Cd3Pt (P4/mmm), lattice parameters set to PtAu3 values / DFT-PBEsol (remark: doubtful) / mean carrier speed at the Fermi energy 8.830 10⁵ m/s
GaLiNiSr (R3m) / DFT-HSE06 / density of states N(E) averaged over approximately EF ± 0.2 eV 0.516 states/eV per atom / mean carrier speed at the Fermi energy 5.034 10⁵ m/s